* monoclinic Mg3ZnO4 (Cm, no. 8): r2SCAN electronic permittivity 3.09, ionic permittivity 3.31, refractive index 1.76, birefringence 0.023, reflectance below the gap 0.076, electronic polarisability 9.26 Å³ per formula unit